Computed values

Q: What does HISS give for C-site B near the boundary between SiO2 and polar-face 4H-SiC (distance from interface 1 1.3 Å, within 4H-SiC, (0001) Si-face in contact with SiO2) (remark: one site in one model; shallow levels aren't counted)?
A: The stable charge with the Fermi level at the VBM of 4H-SiC is 0.00 e and the stable charge with the Fermi level at the CBM of 4H-SiC is -1 e.